* orthorhombic La₃SiO₂N₃ (Fmm2): G0W0 with the Wannier-Mott model (from r2SCAN) (remark: with the binding by the Wannier-Mott model) energy of the lowest direct exciton by G0W0 and the Bethe-Salpeter equation 2.81 eV
* zinc-blende cadmium selenide (F-43m): HSE06 theoretical least direct gap 1.48 eV [measured: band gap 1.7 eV (sphalerite, 300 K, direct)]
* Heusler FeCo₂Ge (Fm-3m), (110) facet: r²SCAN surface energy 1.99 J/m²
* tetragonal AlTi₄Si₇ (I-4m2): r²SCAN volume 14.4 Å³ per atom
* Na2CuAs (Cmcm), (100) surface: r2SCAN+rVV10 ionization potential 2.40 eV
* orthorhombic Ga₂Co₃Fe₃ (Pmmm): OFR2 energy of formation -0.15 eV per atom
* α-Zr (P63/mmc): r²SCAN bulk modulus 95 GPa [measured: bulk modulus 89.8 GPa]
* rhombohedral Al₄Pt₂Mn (R-3m), (11-20) facet: r²SCAN work function 4.72 eV
* orthorhombic AgK₂As (Cmcm): HSE06 Young's modulus 28.3 GPa, shear modulus 11 GPa, bulk modulus 21 GPa, universal index of elastic anisotropy 1.48
* tetragonal Zn₉Cu₂Ca (I4₁/amd): r²SCAN density 6.95 g/cm³, energy above competing phases -19 meV/atom, cohesive energy 2.14 eV/atom, states at Fermi level 0.34 per eV per atom
* Heusler Ni2ZrIn (Fm-3m): r²SCAN energy of formation -0.43 eV per atom
* rhombohedral Ag₃Cs₃As₂ (R-3m): r²SCAN energy of formation -0.45 eV per atom